Calculated properties

According to MACE-MPA-0 (machine-learned potential), tetragonal Cu1 La2 Li1 O2 Se2 (space group P4̄m2, No. 115) has a C44 of 29.87 GPa, a Poisson's ratio from the Hill-averaged bulk and shear moduli of 0.283, a polycrystalline longitudinal sound velocity of 4.402 km/s, a transverse sound velocity vt of the polycrystalline aggregate of 2.420 km/s and a Debye temperature from elastic wave velocities of 303.0 K. According to PET-OMat-S+D3(BJ) (machine-learned potential), MgHg6Se6Te (space group R3m) has a C44 of 10.85 GPa, a Poisson's ratio from the Hill-averaged bulk and shear moduli of 0.374, a polycrystalline longitudinal sound velocity of 2.938 km/s, a transverse sound velocity vt of the polycrystalline aggregate of 1.318 km/s and a Debye temperature from elastic wave velocities of 142.6 K. According to PET-OMAD-S (machine-learned potential), tetragonal Mg3 Zr1 (space group P4/mmm, No. 123) has a C44 of 53.97 GPa, a Poisson's ratio from the Hill-averaged bulk and shear moduli of 0.228, a polycrystalline longitudinal sound velocity of 5.343 km/s, a transverse sound velocity vt of the polycrystalline aggregate of 3.173 km/s and a Debye temperature from elastic wave velocities of 375.1 K. According to MACE-MPA-0 (machine-learned potential), HfTiAg (space group P4/nmm) has a C44 of 51.79 GPa, a Poisson's ratio from the Hill-averaged bulk and shear moduli of 0.349, a polycrystalline longitudinal sound velocity of 3.997 km/s, a transverse sound velocity vt of the polycrystalline aggregate of 1.923 km/s and a Debye temperature from elastic wave velocities of 241.9 K.